With r²SCAN, we obtain for orthorhombic Al20 Co3 Fe5 in Amm2, no. 38 a maximum magnetic moment on an individual atom of 1.93 Bohr magnetons, a saturation magnetic polarisation Js of 0.07 T, an absolute spin polarisation at the Fermi level of 23 % and an E(lowest non-FM order) − E(FM) of -20 meV per magnetic atom.
Calculations on monoclinic O1 Se1 V1 in C2/m, no. 12 with r2SCAN+rVV10 (remark: the magnetic order is undecided) yield a maximum magnetic moment on an individual atom of 1.33 Bohr magnetons, a saturation magnetic polarisation Js of 0.25 T, an absolute spin polarisation at the Fermi level of 80 % and an E(lowest non-FM order) − E(FM) of 2 meV per magnetic atom.
With r2SCAN+rVV10, we obtain for tetragonal Mn2 Sc2 Se5 in I4/mmm, no. 139 (remark: the magnetic order is undecided) a maximum magnetic moment on an individual atom of 4.20 Bohr magnetons, a saturation magnetic polarisation Js of 0.03 T, an absolute spin polarisation at the Fermi level of 43 % and an E(lowest non-FM order) − E(FM) of -9 meV per magnetic atom.
Calculations on monoclinic O1 S3 V2 in Cc, no. 9 with r2SCAN+rVV10 (remark: the magnetic order is undecided) yield a maximum magnetic moment on an individual atom of 0.90 Bohr magnetons, a saturation magnetic polarisation Js of 0.17 T, an absolute spin polarisation at the Fermi level of 32 % and an E(lowest non-FM order) − E(FM) of -1 meV per magnetic atom.
Calculations on MnRhP in Pnma with r²SCAN yield a maximum magnetic moment on an individual atom of 3.58 Bohr magnetons, a saturation magnetic polarisation Js of 0.97 T, an absolute spin polarisation at the Fermi level of 18 % and an E(lowest non-FM order) − E(FM) of 42.2 meV per magnetic atom. Experiment gives MnRhP (Fe2P type, P-62m) a saturation moment per atom of 1 μB.
With r²SCAN, we obtain for monoclinic Co1 O4 Sr2 in P21/c, no. 14 a maximum magnetic moment on an individual atom of 2.90 Bohr magnetons, a saturation magnetic polarisation Js of 0.00 T and an E(lowest non-FM order) − E(FM) of -14 meV per magnetic atom.
Calculations on trigonal Mn7 O18 Ti4 in P3, no. 143 with r2SCAN+U (remark: the magnetic order is undecided) yield a maximum magnetic moment on an individual atom of 4.31 Bohr magnetons, a saturation magnetic polarisation Js of 0.48 T and an E(lowest non-FM order) − E(FM) of -67 meV per magnetic atom.
Calculations on monoclinic Co2 Mn1 O4 Zn1 in Pm, no. 6 with r2SCAN+U yield a maximum magnetic moment on an individual atom of 3.98 Bohr magnetons, a saturation magnetic polarisation Js of 0.12 T and an E(lowest non-FM order) − E(FM) of -84 meV per magnetic atom.
With r2SCAN+rVV10, we obtain for Al2TiTe5 in P21/m (remark: the magnetic order is undecided) a maximum magnetic moment on an individual atom of 0.23 Bohr magnetons, a saturation magnetic polarisation Js of 0.01 T, an absolute spin polarisation at the Fermi level of 49 % and an E(lowest non-FM order) − E(FM) of 0.0 meV per magnetic atom.
Calculations on tetragonal Mg4 O7 V3 in I4/mmm, no. 139 with r2SCAN+U yield a maximum magnetic moment on an individual atom of 2.18 Bohr magnetons, a saturation magnetic polarisation Js of 0.00 T and an E(lowest non-FM order) − E(FM) of -213 meV per magnetic atom.
With r2SCAN+U+rVV10, we obtain for rhombohedral Mn2 O6 Te1 Zn1 in R3, no. 146 a maximum magnetic moment on an individual atom of 4.18 Bohr magnetons, a saturation magnetic polarisation Js of 0.00 T and an E(lowest non-FM order) − E(FM) of -16 meV per magnetic atom.
With r²SCAN, we obtain for tetragonal Ti1 V8 in I4/mmm, no. 139 a maximum magnetic moment on an individual atom of 1.70 Bohr magnetons, a saturation magnetic polarisation Js of 0.00 T, an absolute spin polarisation at the Fermi level of 0.00 % and an E(lowest non-FM order) − E(FM) of -56 meV per magnetic atom.
With r2SCAN+rVV10, we obtain for BiRhRuO6 in C2 a maximum magnetic moment on an individual atom of 1.12 Bohr magnetons, a saturation magnetic polarisation Js of 0.00 T, an absolute spin polarisation at the Fermi level of 0.00 % and an E(lowest non-FM order) − E(FM) of -50 meV per magnetic atom.
Calculations on CuRu3O8 in Cmmm with r2SCAN+U yield a maximum magnetic moment on an individual atom of 0.99 Bohr magnetons, a saturation magnetic polarisation Js of 0.11 T and an absolute spin polarisation at the Fermi level of 53 %.
With r2SCAN+rVV10, we obtain for tetragonal Co1 La2 Sb3 in P4mm, no. 99 a maximum magnetic moment on an individual atom of 1.49 Bohr magnetons, a saturation magnetic polarisation Js of 0.00 T, an absolute spin polarisation at the Fermi level of 0.00 % and an E(lowest non-FM order) − E(FM) of -6 meV per magnetic atom.
With r2SCAN+U, we obtain for ZnCoO2 in P-4m2 a maximum magnetic moment on an individual atom of 2.46 Bohr magnetons, a saturation magnetic polarisation Js of 0.00 T and an E(lowest non-FM order) − E(FM) of -42 meV per magnetic atom.
With r²SCAN, we obtain for Co3Pt in P4/mmm a maximum magnetic moment on an individual atom of 2.11 Bohr magnetons, a saturation magnetic polarisation Js of 1.48 T, an absolute spin polarisation at the Fermi level of 64 % and an E(lowest non-FM order) − E(FM) of 20 meV per magnetic atom. Experiment gives Co3Pt (hexagonal, P63/mmc) a saturation magnetisation of 1.382 T.
With r2SCAN+U, we obtain for K2CoO3 in Cmcm a maximum magnetic moment on an individual atom of 2.85 Bohr magnetons, a saturation magnetic polarisation Js of 0.00 T and an E(lowest non-FM order) − E(FM) of -327 meV per magnetic atom.
With r²SCAN, we obtain for rhombohedral Ag3 Ba3 V4 in R3m, no. 160 a maximum magnetic moment on an individual atom of 1.98 Bohr magnetons, a saturation magnetic polarisation Js of 0.18 T and an absolute spin polarisation at the Fermi level of 24 %.
With r²SCAN, we obtain for Ni4Pd13Sn3 in P4/mmm (remark: the magnetic order is undecided) a maximum magnetic moment on an individual atom of 1.07 Bohr magnetons, a saturation magnetic polarisation Js of 0.00 T, an absolute spin polarisation at the Fermi level of 0.00 % and an E(lowest non-FM order) − E(FM) of -1 meV per magnetic atom.
Calculations on orthorhombic Cr4 N3 Zn1 in Cmcm, no. 63 with r²SCAN yield a maximum magnetic moment on an individual atom of 2.33 Bohr magnetons, a saturation magnetic polarisation Js of 0.00 T, an absolute spin polarisation at the Fermi level of 0.00 % and an E(lowest non-FM order) − E(FM) of -227.1 meV per magnetic atom.
With r²SCAN, we obtain for rhombohedral Ca1 Li2 Sb2 Te3 Ti3 in R3m, no. 160 a maximum magnetic moment on an individual atom of 1.25 Bohr magnetons, a saturation magnetic polarisation Js of 0.00 T, an absolute spin polarisation at the Fermi level of 0.00 % and an E(lowest non-FM order) − E(FM) of -72 meV per magnetic atom.
With r²SCAN, we obtain for monoclinic Ba3 Bi1 O6 in P21/c, no. 14 (remark: the magnetic order is undecided) a maximum magnetic moment on an individual atom of 0.22 Bohr magnetons, a saturation magnetic polarisation Js of 0.06 T, an absolute spin polarisation at the Fermi level of 100 % and an E(lowest non-FM order) − E(FM) of 3 meV per magnetic atom.
Calculations on triclinic Al6 Ni2 O11 in P-1, no. 2 with r2SCAN+U yield a maximum magnetic moment on an individual atom of 1.68 Bohr magnetons, a saturation magnetic polarisation Js of 0.00 T and an E(lowest non-FM order) − E(FM) of -5 meV per magnetic atom.